mBEEF run on CGe6Si2Sn (Cm) (remark: doubtful: it includes the strain energy of another functional's geometry) finished: alloy formation enthalpy from the Cm parent compounds SnSi8C and SnGe8C = 7.426 meV atom⁻¹